{"compound": "CoSi", "space_group": "P2_13", "system": "Ru_Co", "method": "RPBE", "remark": "not checked against measurements", "E_f − E_f,min for Ru sites, Co-rich limit bounded by zero native defect formation energy [eV]": 0.00, "E_f − E_f,min for Ru sites, Si-rich limit bounded by zero native defect formation energy [eV]": 0.00, "formation energy relative to the most stable Ru site, at the midpoint of the chemical potential range [eV]": 0.00}
{"compound": "single Si atom adsorbed on a suspended h-BN monolayer", "method": "rev-vdW-DF2", "remark": "such values missed their lab check", "E(2+/+) - E_VBM [eV]": -1.69, "(+2/+1) transition level referenced to vacuum [eV]": -7.66, "E(+/0) - E_VBM [eV]": 0.63, "(+1/0) transition level referenced to vacuum [eV]": -5.34, "E(0/−) - E_VBM [eV]": 3.84, "(0/-1) transition level referenced to vacuum [eV]": -2.13}
{"compound": "CaAl2", "space_group": "Fd-3m", "system": "random distribution of Ca on the Al sublattice, 9% of Al sites, equivalent to 5.9 per 100 total lattice sites, no thermal vibrations, isotropic average", "method": "PBEsol + Kubo-Greenwood", "remark": "not checked against measurements", "residual resistivity ρ0 [uOhm cm]": 70.1, "specific residual resistivity of the defects ρ0/c [μΩ cm per % of sites]": 12}
{"compound": "methylated a-SiO2 (SiOCH model) with 2.8 Si-CH3 and 1.4 OH per nm²", "system": "reaction O-H* + AlHMe2 → O-AlMe2* + H2 (AlHMe2 = hydridodimethylaluminium), 1.45 nm² surface unit cell", "method": "ωB97M-V//r²SCAN+rVV10", "remark": "r2SCAN+rVV10 missed its lab check on barriers; one patch of a glass that a learned potential made; the slab may have a lower form", "activation barrier relative to the adsorbed state [eV]": 0.52, "transition-state level, with the zero of energy at the separated reactants [eV]": -0.59}